trigonal CaCo$_2$P$_2$ in P3$_2$21, #154, substitutional Cu impurity at the Co site (CuCo) (site 2 of 2), 1 in 12 by r2SCAN+rVV10 => energy of substitution 1.46 eV
rhombohedral ordered Sc$_{0.4}$Ga$_{0.2}$Al$_{0.4}$N in R$\bar{3}$m, #166, neutral Sc on the Al site (ScAl), 40-atom cell by DD-r2SCANH => calculated largest gap near E$_F$ 2.498 eV, calculated HOMO-LUMO gap 2.498 eV
hexagonal Zr$_5$Pb$_3$Sn in P6$_3$/mcm, #193, substitutional In impurity at the Sn site (InSn), 1 in 4 by PET-OMat-S (machine-learned potential) => energy of substitution 0.48 eV
CaPt3Si in I4mm, (100) surface, 8.0 Å film by N12 (remark: doubtful) => DOS within ~0.2 eV of E$_F$ 0.394 states/eV per atom
tetragonal Sc$_2$NiAg in P4/mmm, #123, (110) facet, 4.5 Å film by r²SCAN => surface energy per unit area 1.20 J m-2
orthorhombic Zr$_3$B$_4$ in Immm, #71, neutral C interstitial (C$_\text{i}$), 35-atom cell by r²SCAN => DOS within ~0.4 eV of E$_F$ 0.313 states/eV per atom
Nb4W3 in Fmmm by PBEsol (remark: doubtful: it relaxed to a cell whose proportions differ from the given one's by over 8%) => DOS within ~0.4 eV of E$_F$ 0.780 states/eV per atom
GeBi2S2Te2 in R3m by rVV10 => hole conductivity effective mass (directional harmonic mean) 1.174 mₑ
orthorhombic La$_2$BiSbO$_4$Te$_2$ in Amm2, #38 by PBEsol => calculated bandgap 0.72 eV
orthorhombic TlMo$_2$O$_2$Cl$_7$ in Pmmn, #59, neutral Cl vacancy (VCl) (site 2 of 3), 24-atom cell by HSE06 (remark: doubtful) => calculated largest gap near E$_F$ 0.777 eV
Zr2Ta2WC5 in C2/m by PET-MAD-S 1.6 (machine-learned potential) => frequency of the lowest Γ-point optical mode (negative values denote imaginary frequencies) 48.99 1/cm
Hf2TaS5Te in P1, Se substituting for S (site 2 of 5), 1 in 20 by r2SCAN+D3(BJ) (remark: doubtful: the cells may differ in a second way, such as a distortion that only some of them made, so their differences needn't come from the stated change) => energy of substitution 0.36 eV